Computed values

| Compound | Symmetry | Case | Method | Remark | Result |
|---|---|---|---|---|---|
| amorphous In-Zn oxide (In:Zn = 1:5) | - | O atom (bonded to 4 Zn at 1.93 to 2.00 Å) (the higher in coupling of 2 such), defect-free, quenched sample 1 | HSE06 on r²SCAN geometries | such values missed their lab check; a learned potential made the glass; the sign means little, as η is near 1 | ¹⁷O quadrupolar coupling constant C_Q 1.65 MHz |
| CH3CHCH2* on Mo(110) | - | - | detailed balance with unit sticking on RPBE//rev-vdW-DF2 | the same calculation in rev-vdW-DF2 missed its lab check on binding energies | lg(k_des/s⁻¹) at T = 200 °C 10.0; lg(k_des/s⁻¹) at T = 300 °C 11.3; lg(k_des/s⁻¹) at T = 400 °C 12.2 |
| an isolated pair of neutral W and Bi atoms | - | lowest electronic state found, spin-unrestricted | scalar-relativistic Hartree-Fock | unlike r2SCAN's | net number of unpaired electrons at 1.5 Å 5; net number of unpaired electrons at 1.6 Å 5 |
| Al2SiO5 (amorphous) | - | reaction Si-O + H2O → Si-OH + H-O of one molecule with one Si-O bond, for one representative 1.61 Å Si–O bond, attacked Si coordinated by 4 O, leaving O by 2 Si, Si–O–Si angle 144° | PBE0-D3(BJ) on r²SCAN+rVV10 geometries | not checked against measurements; a learned potential made the glass; other bonds change too; the search is unsure in glasses with a metal | pre-reaction complex (PRC) formation energy from the free gas molecule and the empty glass host -1.32 eV |
| zinc-blende SiGe | F-43m | interstitial B (B_i), alloy with ordered site occupancy, spin-only moment 0 μ_B at charge state +1, 1 μ_B at charge state 0, higher-energy metastable configuration at charge state 0 | HISS | one charge is never the lowest (negative U); one vibration describes it poorly; from an extrapolated curve; such barriers missed their lab check, and real ones can be far lower | classical electron capture barrier at charge +1 from the configuration coordinate diagram 0.05 eV; E_b (Marcus), electron capture, q = +1 0.00 eV |
| a-SiO2 with OH coverage of 4.1 nm⁻² | - | Ti atom (bonded to 4 O, and to O of the surface) of intact adsorbed Ti(OMe)4, adsorbate coverage of 0.69 per nm² | r²SCAN ΔSCF on r²SCAN+rVV10 geometries | not checked against measurements; one small patch, and a learned potential made the glass; the surface is metastable, as it has a lower form; less sure for a transition metal in a compound | core-level Ti 2p3/2 binding-energy shift (relative to Ti bonded to 4 O in gaseous Ti(OMe)4) 0.65 eV; initial-state part of the Ti 2p3/2 shift (relative to Ti bonded to 4 O in gaseous Ti(OMe)4) 1.33 eV; final-state (screening) part of the Ti 2p3/2 shift (relative to Ti bonded to 4 O in gaseous Ti(OMe)4) -0.68 eV |
| W (110), bare | - | reaction C5H13O2Si* + H2O → C5H14O2Si + OH* at a full inhibitor layer of trimethoxy(propyl)silane (bound by Si(nPr)(OMe)3 → SiC5H13O2* + CH2O* + ½ H2; 2.0 per nm²), supercell area of 1.48 nm² | r²SCAN+rVV10 | the reference surface relaxed to a lower form | net Bader charge of the reacting Si atom at the TS 1.91 e; net Bader charge of the reacting H atom at the TS 0.19 e |
| 2H-MoSe2 | - | interstitial H (H_i) | DD-RSH-CAM | - | d_min(H–Mo), q = 0 1.82 Å; d_min(H–Mo), q = -1 1.78 Å |
| D022 NbPd3 | I4/mmm | - | GGA-PBEsol | not checked against measurements | squared Drude plasma frequency (ħω_p)² along a 23.1 eV²; (ħω_p,c)² 13.6 eV² |
| Ru (0001), bare | - | reaction Hf(NMe2)4 → Hf(NMe2)3* + NMe2* (Hf(NMe2)4 = tetrakis(dimethylamido)hafnium) at a full inhibitor layer of butylphosphonic acid (bound by BuPO3H2 → PC4H10O3* + ½ H2; 5.7 per nm²), less one molecule per cell,, supercell area of 1.57 nm² | r²SCAN+rVV10 | not checked against measurements; a surface atom is drawn up, over an unknown barrier; from a constrained structure, not a true saddle; the reference layer relaxed to a lower form | transition-state energy relative to the separated reactants 5.82 eV; energy barrier with respect to the adsorbed state 6.45 eV; ΔE_TS, inhibited minus uninhibited surface, each at its best site 9.01 eV |
| Ga2 O3 | C2/m | β-gallia type, b < c < a setting, β = 104°, biaxially strained with ε_xx = ε_yy ≥ 0 and σ_zz = 0, z normal to (010) | r²SCAN | on a k-mesh that may miss the band edges | calculated band gap at 0% biaxial strain 2.96 eV; calculated band gap at 0.8% biaxial strain 2.86 eV; calculated band gap at 2% biaxial strain 2.70 eV; calculated band gap at 4% biaxial strain 2.42 eV; calculated band gap at 6% biaxial strain 2.13 eV |
| osbornite (TiN) | - | Ti-vacancy-assisted migration of Ti-site W, path: the lowest for long-range travel | RPBE | a rival form or path lies close; not checked against measurements | lowest eigenvalue of the saddle-point elastic dipole tensor relative to the orientation-averaged ground state (positive for lattice expansion) 5.0 eV; middle eigenvalue of ΔP = P_saddle − ⟨P_ground state⟩, with ⟨ ⟩ the average over orientations (positive for lattice expansion) 8.9 eV; max. principal value of the migration dipole tensor, transition state minus orientational average of the ground state (> 0 for expansion) 29.1 eV |
| a-InGaZnO4 | - | O atom (bonded to 3 In and 1 Ga; 3.92 Å from the defect) at an O vacancy holding one H (charge +1; as H on metal; the missing O was bonded to 2 Ga and 1 Zn; nearest metals Ga at 1.8 Å, Zn at 2.0 Å, Ga at 2.8 Å, In at 2.9 Å and In at 3.4 Å) | r²SCAN | not checked against measurements; a learned potential made the glass; includes a lasting rearrangement of the glass; without the cell's charged background, about 0.2 eV higher per unit of positive charge; with the core hole its sign may differ | initial-state oxygen 1s core-electron binding energy minus its mean value in the film without defects -0.08 eV; O 1s BE shift (initial state only, same atom, defective minus pristine) -0.01 eV |
| C1 W1 | P-6m2 | substrate-free layer, 0.76 nm thick, parallel to the (10-10) plane, 6 atomic planes, top and bottom surfaces differ, upper one terminated by C | PBEsol on rescaled r²SCAN geometries | a lower magnetic state may have been missed; functionals differ widely on its moments | N(E_F) 0.643 states/(eV atom) |
| Hf1 O4 Zr1 | P-1 | interstitial Cu (Cu_i), alloy with ordered site occupancies | DD-RSH-CAM | a lower state may be missing; this method missed its lab check on levels | zero-phonon transition energy for hole capture by the q = +1 defect 3.85 eV; lattice reorganization energy λ (h⁺ capture, initial q = +1) 1.99 eV; mean phonon energy E_ph for capture of a hole by the +1 charge state 46 meV; classical NMP hole-capture barrier (initial charge state +1) 0.43 eV; PL band maximum ħω_max for radiative capture of a VBM hole in charge state +1 1.86 eV; emission FWHM at 300 K for hole capture in charge state +1 0.84 eV |
| the gas-phase reaction V(O)Me3 → V(O)Me2 + Me | - | - | r²SCAN-D4//PBE0-D3(BJ) | - | BDE at 298 K 245.3 kJ/mol |